DFT results

r²SCAN+SOC run on ZrIrAl (P-62m), on the lattice of ZrIrSn finished: theoretical bandgap energy = 0.00 eV
HSE06+D3 run on C10H6F2N4 (P-1, No. 2) finished: theoretical bandgap energy = 2.48 eV
r²SCAN run on Cs2NaYbCl6 (Fm-3m), +1.2% biaxial strain in the (001) plane finished: mean atomic volume = 30.6 Å3/atom
PBEsol run on TiBi2Sb (titanium bismuth antimonide) (Cmc21, No. 36) (remark: without LO-TO splitting) finished: highest phonon wavenumber at q = 0 (without LO–TO splitting) = 200 1/cm